DFT results

PBE0@PBE run on SrI2 (No. 62), (001)-oriented surface, 4.3 Å thick layer finished: computed minimum direct energy gap = 5.248 eV